crystal & space group & case & method & result \\
\hline
cobaltite (cobalt sulfarsenide) & - & (010) facet, 11.0 Å film & r2SCAN+rVV10 & valence band maximum below the vacuum level 5.12 eV \\
LuHCl & R-3m & 2D sheet, 3 layers & r2SCAN+D3(BJ) & energy of cleavage 0.27 J/m2 \\